HgZnPO4 (P-1, No. 2) / PBE0 / PBE0 band gap 5.18 eV